| compound | system | functional | remark | max. recoil KE of any Cu slab atom [eV] |
|---|---|---|---|---|
| clean Cu(111) surface | one impact of a neutral 5 eV H atom, incident along the normal, on a line that passes 0.71 Å from Cu at the top and 1.90 Å from Cu at the top, slab at 0 K | r²SCAN molecular dynamics | the total energy wasn't well conserved; one trajectory, not a mean; leaves out the loss to the electrons, which may be larger | 0.17 |